Simulation summary

We ran PBEsol on rhombohedral ordered BaPd<sub>3</sub>Ga<sub>0.5</sub>Al<sub>0.5</sub> (R-3, rhombohedral) and found that its lowest zone-centre optic mode frequency (negative when imaginary) is 50.24 cm-1.
When tetragonal FeCoPt<sub>4</sub>Ni<sub>4</sub> (P4mm, tetragonal) is calculated with PET-OMat-S (machine-learned potential), the lowest zone-centre optic mode frequency (negative when imaginary) is 44.83 cm-1.
We ran PBEsol on tetragonal Ga<sub>2</sub>SiS (I-42d, tetragonal) and found that its lowest zone-centre optic mode frequency (negative when imaginary) is 78.79 cm-1.
We ran LDA on monoclinic LiScI<sub>4</sub> (C2/m, monoclinic) and found that its lowest zone-centre optic mode frequency (negative when imaginary) is 55.46 cm-1.
When monoclinic Pt<sub>2</sub>GeSi<sub>2</sub> (P2<sub>1</sub>/m, monoclinic) is calculated with PET-MAD-S 1.6 (machine-learned potential), the lowest zone-centre optic mode frequency (negative when imaginary) is 82.40 cm-1.
We ran PBEsol on Cr2GaC (R3m) and found that its lowest zone-centre optic mode frequency (negative when imaginary) is 125.1 cm-1.
We ran PET-MAD-S 1.6+D3(BJ) (machine-learned potential) on YPSe4 (P-1) and found that its lowest zone-centre optic mode frequency (negative when imaginary) is 53.91 cm-1.
When trigonal Rh<sub>2</sub>Co<sub>3</sub>Ni (P3m1, trigonal) is calculated with SevenNet-0 (machine-learned potential), the lowest zone-centre optic mode frequency (negative when imaginary) is 56.93 cm-1.